Simulation summary

At the CCSD(T)//PBE0-D3(BJ) level, the gas-phase reaction PH2(OMe) → PH3 + HCHO (remark: not checked against measurements) shows a single-step barrier height in enthalpy at 298 K of 309.6 kJ/mol.

At the r2SCAN on r2SCAN+rVV10 geometries level, intact adsorbed GeH4 on Mo(110)-(2×1)-O (θ = 1/2, 3-fold hollow sites) (surface coverage 0.89 nm⁻²) (remark: at best metastable, as a reacted form is lower) shows a post-adsorption work function φ of 4.57 eV.

At the r2SCAN+SOC + Boltzmann transport with a constant mean free path level, Ba in Im-3m (r2SCAN structure) (remark: the same calculation in r2SCAN missed its lab check; the structure isn't fully relaxed) shows an ordinary low-field Hall coefficient R_H at 295 K (negative for electrons) of 6.46 ×10⁻¹⁰ m³/C.

At the harmonic transition-state theory on rev-vdW-DF2 level, the dissociation of RuO(acac)* into Ru(acac)* and O* on Ru(0001) (acac: acetylacetonate) (remark: this method missed its lab check on barriers) shows a base-10 logarithm of the forward reaction rate constant in s⁻¹ at 200 °C of 8.2, a base-10 logarithm of the forward reaction rate constant in s⁻¹ at 300 °C of 9.3, a base-10 logarithm of the forward reaction rate constant in s⁻¹ at 400 °C of 10.1 and a common logarithm of the rate constant of the back reaction in s⁻¹ per site, at 300 °C and unit coverages of 6.1.

According to r2SCAN, the intrinsic stacking fault on (111) in BN in F-43m (under 2% compressive biaxial strain in the plane) (remark: not checked against measurements) has a planar fault energy of 152 mJ/m².

According to r2SCAN, the Al interstitial in C in Fd-3m, No. 227 (net charge: +2, unpaired electrons: 1) has a smallest eigenvalue of the on-site force-constant matrix of Al of 36.4 eV/Å², an intermediate principal value of the onsite force-constant tensor Φ_ii of the aluminum atom of 46.1 eV/Å² and an on-site force constant of Al along the stiffest direction of 69.5 eV/Å².

At the PBEsol level, the band of the symmetric C-H stretch of CH3 bonded to Si (3 modes per cell) at the reacting site after the step N-H* + SiMe3(NMe2) → N-SiMe3* + HNMe2 on alpha-cristobalite SiO2 (101) surface carrying 4.9 × 10¹⁴ NH2/cm² (in-plane cell area of 1.6 nm²) (remark: not checked against measurements; one of several forms of this termination; the product may have lower forms) shows an IR intensity per cell from the dynamic dipole normal to the surface of 6.0 km/mol.

At the DD-PBE0 level, a single O2 molecule in an interstitial position in amorphous 1:2 In-Ga oxide (void-adjacent site, q = 0 geometry: triplet O2, d(O–Ga) = 2.26 Å, no metal bond on the second O) (remark: a learned potential made the glass; not checked against measurements, and a related check on crystals missed; one site in one model) shows an effective electron correlation energy (U) of 0.83 eV.

According to scalar-relativistic ωB97M-V, a free pair of neutral chromium and lutetium atoms (lowest potential curve found, separated-atom asymptote set to zero) (remark: not checked against measurements) has an interaction energy at a separation of 0.7 Å of 631.0 eV, an interaction energy at a separation of 0.8 Å of 356.3 eV, an interaction energy at a separation of 0.9 Å of 205.3 eV, an interaction energy at a separation of 1 Å of 122.0 eV, an interaction energy at a separation of 1.1 Å of 74.50 eV and an interaction energy at a separation of 1.2 Å of 46.05 eV.

At the PBE0-D3(BJ)/SMD//B3LYP-D4 with no outer waters level, the aqueous equilibrium [Ni(H2O)6]²⁺ + C2F3O2⁻ ⇌ [Ni(C2F3O2)(H2O)5]⁺ + H2O (ligand, in any protonation state: trifluoroacetate) (remark: the same calculation in ωB97M-V/SMD missed its lab check; the method's mean absolute error on like measurements is 8.8 log units) shows a common logarithm of the equilibrium binding constant at 25 °C of 3.8.

According to ωB97X-D3(BJ), gaseous WOF4(OMe2) (name: (dimethyl ether)tetrafluorooxotungsten) has a length of the shortest bond between central W and ligand O of 1.672 angstrom, a largest W–O separation between centre and ligand of 2.342 angstrom, a tungsten–fluorine distance (centre to ligand) of 1.863 angstrom, a F-W-F bond angle (min.) of 88 °, a largest ∠F–W–F of 159 ° and a smallest angle between W–F and W–O bonds at the same W atom of 79 °.

At the transition-state theory on rev-vdW-DF2//r2SCAN+rVV10 level, the reaction Ge-H* + HfCl4 → Ge-HfCl3* + HCl on Si0.5Ge0.5(100)-2×1 surface with one hydrogen atom bonded to each end of every dimer (1.22 nm² supercell, gas pressure 10 Pa) (remark: this method missed its lab check on sticking probabilities; one random arrangement of the alloy; with estimated vibrations) shows a log10 k_fwd (k_fwd in s⁻¹, adsorbed reactant) at 250 °C of 0.2.

At the r2SCAN level, wurtzite GaN with Sc on 25% of the cation sites ((0001) film at +1% biaxial strain, one quasi-random Ga36Sc12N48 cell, single domain) (remark: the same calculation in r2SCAN+rVV10 missed its lab check) shows an effective thin-film piezoelectric coefficient d33,f (substrate-clamped, along the surface normal) of 6.86 pm/V.

At the HSE06 level, an O vacancy near the interface of HfO2/SiO2 on Si(110) (1.0 Å into the amorphous SiO2 from interface 2, the first interface of SiO2 with HfO2, at a site bonded to 2 Hf + 1 Si) (remark: one site in one model; includes a wider rearrangement of the stack; this method missed its lab check) shows a Hubbard U of the defect level, U_eff, with q = +1 as the middle charge state of -0.68 eV.

At the DD-PBE0 level, amorphous indium zinc oxide (In:Zn = 1:3 in atomic ratio) with interstitial hydrogen (model 2 (153 atoms/cell), Fermi level at E_C, reservoir ½H2) (remark: a learned potential made the glass; not checked against measurements) shows a formation energy of the most favorable site in the +1 charge state of -1.14 eV and a formation energy E_f at the most favorable site for charge -1, with the -1 state restricted to the hydride of 0.71 eV.

At the r2SCAN+rVV10//rev-vdW-DF2 level, the dissociation of Ta(CH3)(NH3)Cl2* into Ta(CH3)(NH2)Cl2* and H* on N-terminated ε-TaN(10-11) (remark: this method puts whole depositions too far uphill) shows a reaction energy relative to isolated adsorbed species, without coadsorbate interactions of -1.52 eV.

According to DD-r2SCAN, the O interstitial in 4H-SiC (overall spin moment 1 μB when the defect charge is -1, 0 μB when it is -2, metastable arrangement when it is -1) (remark: one charge is never the lowest (negative U); such values missed their lab check) has a photon energy of vertical emission on electron capture at charge -1, if radiative of 1.44 eV, a vertical defect-to-conduction-band transition energy, initial charge -2 of 2.99 eV, a vertical photoluminescence energy for hole capture at charge -2 of 0.51 eV and a vertical photoionisation energy for hole release from charge state -1 of 2.06 eV.

According to transition-state theory on optB88-vdW//r2SCAN+rVV10, MoO2Cl2 adsorbed on a full inhibitor layer of aniline (bound by aniline + OH* → C6H6N* + H2O; 4.5 per nm²), less one molecule per cell, on a-Al2O3 with an OH site density of 7.2 sites/nm² (1.11 nm² supercell, gas pressure 10 Pa) (remark: not checked against measurements; one patch of a glass that a learned potential made; the slab has a lower form; with estimated vibrations) has a log10(θ) at adsorption-desorption equilibrium for the intact molecule, 400 °C, reactions ignored of -9.0.

According to PBEsol ΔSCF on r2SCAN+rVV10 geometries, a Cl atom (bonded to Si; one of 2 alike) of intact adsorbed SiCl4 on clean C54 TiSi2(001) surface (surface coverage 0.64 nm⁻²) (remark: its lab check passed, but had no case like this; the thin slab distorts; the surface is metastable, as it has a lower form; at best metastable, as a reacted form is lower; a charge-transfer final state, so the main line may lie higher) has a Cl 2p3/2 core-electron binding energy (CEBE) from E_F on a scale anchored to one measured line of 200.89 eV.

According to r2SCAN, a pair made of an In substitutional on Ga and a Ga monovacancy in β-Ga2O3 (charge-state-specific ground-state geometry) (remark: not checked against measurements) has a V_rel (q = -1, E_F = VBM) of 5.7 Å^3 and a V_rel (q = -1, E_F = CBM) of -1.6 Å^3.

According to HSE06, Li2AuGa in F-43m (r2SCAN structure) has an average Fermi velocity of 12.5 ×10⁵ m/s.

According to scalar-relativistic CCSD(T), a free pair of neutral chlorine and potassium atoms (lowest potential curve found, separated-atom asymptote set to zero) (remark: not checked against measurements) has an interaction energy at a separation of 0.15 Å of 11264.2 eV, an interaction energy at a separation of 0.2 Å of 6469.1 eV, an interaction energy at a separation of 0.25 Å of 4126.0 eV, an interaction energy at a separation of 0.3 Å of 2845.7 eV, an interaction energy at a separation of 0.35 Å of 1962.5 eV and an interaction energy at a separation of 0.4 Å of 1391.8 eV.

At the r2SCAN+rVV10 level, tetrakis(dimethylamido)hafnium adsorbed on a full inhibitor layer of butanethiol (bound by BuSH + OH* → C4H9S* + H2O; 3.3 per nm²), less one molecule per cell, on a-HfO2 with an OH site density of 6.7 sites/nm² (A = 1.19 nm² per cell) (remark: one patch of a glass that a learned potential made) shows a closest N···H contact, N of the molecule to H of the surface of 1.88 angstrom, a closest Hf···O contact, Hf of the molecule to O of the surface of 2.38 angstrom, a vertical distance of the precursor's Hf above the undisturbed layer's highest heavy atom of 0.4 angstrom and a net molecular charge in the adsorbed state (Bader partitioning) of 0.04 e.

At the rev-vdW-DF2 level, SiH3(NEt2) adsorbed on bare W(110) (molecular adsorption, coverage 0.88 nm⁻²) (remark: the same calculation in r2SCAN+rVV10 missed its lab check) shows an adsorption energy (negative if bound) of -3.34 eV.

According to rev-vdW-DF2, the reaction Al(CH3)3* → Al(CH3)2* + CH3* on Al-terminated θ-CuAl2(001) precovered with 1.6 dmap per nm² (1.83 nm² cell, dmap: 1-dimethylamino-2-propoxide) (remark: the layer rearranges into a higher form than its reference, and a lower one may exist) has an aluminum-carbon distance in the activated complex (bond being broken) of 2.49 angstrom, a magnitude of the TS imaginary frequency with the slab atoms held fixed of 67 cm⁻¹, a transition-state net Bader charge of the adsorbate of -0.44 e and a zero-point energy contribution to the forward activation barrier of -0.02 eV.

According to r2SCAN on HSE06 geometries, a pair made of a N substitutional on O and the H interstitial in baddeleyite (ZrO2) (charge +1, spin 1/2, on the O site with 3 Zr at a mean 2.09 Å, about C1 symmetry, nucleus: Zr with 6 O at 2.05 to 2.23 Å and 1 N at 2.37 Å, 2.37 Å from the atom with the most spin) (remark: this charge is never the stable one) has a quadrupolar coupling constant of ⁹¹Zr of -36.7 MHz and a spin density integrated over the atom's Voronoi cell of 0.006 electrons.

According to r2SCAN+rVV10, an R-stacked bilayer of trigonal prismatic MoS2 with the top-layer anions directly above the bottom-layer metal atoms (biaxial strain ε = -1%, site order: bottom to top, uppercase = anion) (remark: not checked against measurements) has a vacuum-aligned VBM at Γ (upper-side vacuum) of -5.809 eV, a contribution of layer 1 from the bottom to the valence band maximum of 47 %, a contribution of layer 2 from the bottom to the valence band maximum of 53 %, a CBM energy at 0.53 of the distance from Γ to K, referenced to the top-surface vacuum level of -4.292 eV, a CBM weight on layer 1 from the bottom of 59 % and a CBM weight on layer 2 from the bottom of 41 %.

According to r2SCAN+rVV10, the etch step CH3F(g) → CH3 (on 1 Si) + F (on 1 Si) (CH3F breaking its C-F bond) on bare Si(100)-p(2×2) buckled-dimer surface (surface area of 1.18 nm² per cell) (remark: not checked against measurements; its electronic state is in doubt) has a reaction energy relative to the separated reactants, at the most favorable site found of -3.96 eV.

According to ωB97X-D3(BJ), the gas-phase oxygen transfer RhCp + N2O → RhOCp + N2 has a Rh-O distance (new bond, first product) of 1.70 angstrom, a MBO(Rh–O) for the new bond in the first product of 1.71 and a Rh Hirshfeld charge (first product) of 0.37 e.

According to r2SCAN+rVV10, a P4mm PbZr0.5Ti0.5O3(001) ferroelectric capacitor with RuO2-terminated SrRuO3(001) top and bottom electrodes in short circuit (17 cation planes thick, ending in PbO, ordered alloy, cubic perovskite SrRuO3 strained to fit the film, abrupt single-domain model, planes counted from the interface that the polarization points away from) (remark: not checked against measurements) has an average cation Bader charge in cation layer 1 of 1.44 e, an average cation Bader charge in cation layer 2 of 2.46 e, an average cation Bader charge in cation layer 3 of 1.40 e, an average cation Bader charge in cation layer 4 of 2.46 e, an average cation Bader charge in cation layer 5 of 1.40 e and an average cation Bader charge in cation layer 6 of 2.46 e.

At the scalar-relativistic LDA level, a free pair of neutral nickel and strontium atoms (lowest-energy electronic solution found, head-on encounter, energy as E_CM) (remark: not checked against measurements) shows a r_min at 1 eV of 1.624 angstrom, a r_min at 3 eV of 1.554 angstrom, a r_min at 10 eV of 1.416 angstrom, a r_min at 30 eV of 1.235 angstrom, a r_min at 100 eV of 1.003 angstrom and a r_min at 300 eV of 0.798 angstrom.

At the LAK on r2SCAN geometries level, an H atom (neighbours Ga at 1.71 Å (which has 3 O), Ga at 1.78 Å (4 O); nearest O at 2.44 and 2.48 Å) at an O vacancy holding one H (charge 0; as H on metal; the missing O was bonded to 3 Ga; nearest metals Ga at 1.6 Å, Ga at 1.8 Å, Ga at 2.0 Å, Ga at 3.5 Å and Ga at 3.5 Å) in amorphous Ga-Zn mixed oxide with a molar Ga-to-Zn ratio of 5:1 (remark: a learned potential made the glass; the structure isn't a minimum in HSE06; this form is never the stable one in HSE06) shows a s-projected atomic spin population (PAW sphere) of 0.064 electrons.